Calculated properties

Task: estimate the GGA-PBE result for monoclinic Hf2Ta3WC6 (Cm, monoclinic) (-1% biaxial strain parallel to (001)).
Answer: longest Hf–neighbour distance in the first coordination sphere 2.289 Å and εzz (z normal to the (001) plane) 0.654 %